methylated amorphous SiO2 as a model for SiOCH, with 2.8 Si–CH3 nm⁻² and 1.4 OH nm⁻², reaction O-H* + MoO2Cl2 → O-MoO2Cl* + HCl at a full inhibitor layer of acetic acid (bound by AcOH + OH* → C2H3O2* + H2O; 0.7 per nm²), 1.45 nm² cell | optB88-vdW//r2SCAN+rVV10 (remark: not checked against measurements; one patch of a glass that a learned potential made; the slab may have a lower form) | apparent barrier (transition state vs. separated reactants): 0.52 eV | barrier height measured from the adsorbed state: 1.14 eV | E(adsorbed products) − E(separated reactants): -0.08 eV | ΔEr for non-interacting reactants going to non-interacting products: 0.23 eV